Calculated properties

Task: estimate the ωB97M-V//ωB97X-D3(BJ) result for the gas-phase dissociation ZrCl3Br⁻ → ZrCl2Br + Cl⁻ (remark: not checked against measurements).
Answer: dissociation energy at 0 K 3.02 eV

Q: What does transition-state theory on r2SCAN-D4//ωB97M-V give for the gas-phase reaction Se(NEt2)2 + NH3 → Se(NH2)(NEt2) + HNEt2 (remark: not checked against measurements; the barrier from the reactants' complex may be much higher)?
A: The common logarithm of the pseudo-unimolecular rate constant in s⁻¹ at 200 °C with the co-reactant at 100 Pa is -11.2, the common logarithm of the pseudo-unimolecular rate constant in s⁻¹ at 300 °C with the co-reactant at 100 Pa is -8.9 and the common logarithm of the pseudo-unimolecular rate constant in s⁻¹ at 400 °C with the co-reactant at 100 Pa is -7.3.

Task: estimate the scalar-relativistic r2SCAN result for a two-atom system of uncharged Ge and In in free space (lowest-lying electronic state obtained) (remark: the basis may hold a barely bound electron too tightly).
Answer: E_HOMO at R = 0.45 Å -0.66 eV

Q: What does a collision-limit estimate on r2SCAN-D4//PBE0-D3(BJ) give for the gas-phase reaction [Cd(NMe2)2]2 → 2 Cd(NMe2)2 (remark: not checked against measurements)?
A: The maximum possible log10 k∞ at 200 °C, k∞ in s⁻¹ is 5.2, the maximum possible log10 k∞ at 300 °C, k∞ in s⁻¹ is 7.7 and the maximum possible log10 k∞ at 400 °C, k∞ in s⁻¹ is 9.4.

Task: estimate the r2SCAN result for the (111) coherent twin boundary in indium monoarsenide (F-43m, cubic) (periodic rotation twins 35 Å apart, stretched equally by 2% along both in-plane directions) (remark: not checked against measurements).
Answer: computed bandgap narrowing 0.164 eV, VBM shift relative to the perfect crystal 0.157 eV and CBM shift relative to the perfect crystal -0.007 eV

Q: What does r2SCAN+rVV10 give for the reaction Si-O + HF → Si-F + H-O of one molecule with one Si-O bond in amorphous Zn2SiO4 network (at one 1.63 Å bond picked as typical, with the attacked Si bonded to 4 O, and the leaving O to 1 Si and 2 Zn at angles of 122° and 129° to the bond, before the molecule comes) (remark: a learned potential made the glass)?
A: The attacked-Si Bader charge is 3.22 e and the QTAIM charge of the leaving O atom is -1.48 e.

Task: estimate the PBEsol on r2SCAN geometries result for C on O's site (2.2 Å into the monoclinic HfO2(010) from the electrode's outer plane; nearest its centre are C at 0.0 Å, Ti at 1.9 Å and Hf at 2.2 Å) in a stack of m-HfO2(010) with TiN(001) top and bottom electrodes and 3.7 additional O atoms per nm² (remark: atoms' shifts narrowly missed their lab check; one small model of the interface).
Answer: defect-induced Ti 2p BE shift in the initial-state approximation (one atom, 1.9 Å from the defect center) -1.03 eV, defect-induced Hf 4f BE shift in the initial-state approximation (one atom, 2.2 Å from the defect center) -0.22 eV, defect-induced Hf 4f BE shift in the initial-state approximation (one atom, 2.3 Å from the defect center) -0.33 eV, defect-induced Hf 4f BE shift in the initial-state approximation (one atom, 2.4 Å from the defect center) -0.13 eV, defect-induced O 1s XPS binding energy shift in the initial-state approximation for the one atom of the lower-valued of 2 types located 2.7 Å from the center of the defect -0.17 eV and initial-state ΔBE(O 1s) due to the defect (single atom, higher ΔBE of 2 site types 2.7 Å from defect center) -0.04 eV

Task: estimate the LDA result for erbium-doped ZrO2 in the polar Pca2_1 phase, Er on 6.25% of cation sites with compensating V_O on 1.56% of O sites (film orientation (001), 0% biaxial strain, Zr30Er2O63 simulation cell, one quasi-random structure) (remark: not checked against measurements).
Answer: mean static k value at fixed strain 24.8, low-frequency dielectric constant along the growth direction at constant strain 27.4, ε_∞ (mean) 5.41, ε_a at fixed strain (static, long axis) 21.0, static dielectric constant along b at fixed strain 26.2 and ε_cc(0) at fixed strain, c being the polar axis 27.4